Computed values

* As2CaO8Pt [C2/m]: DFT-PBEsol energy of formation -1.44 eV/atom
* F2N2Zn [C2/m]: r2SCANh calculated smallest direct gap 6.631 eV
* CuMgSr2 [Cmmm]: DFT (r2SCAN) calculated band gap 0.00 eV
* AlCuRh2 [Fm-3m]: DFT-PBEsol (remark: without LO-TO splitting) top optical phonon 310 cm-1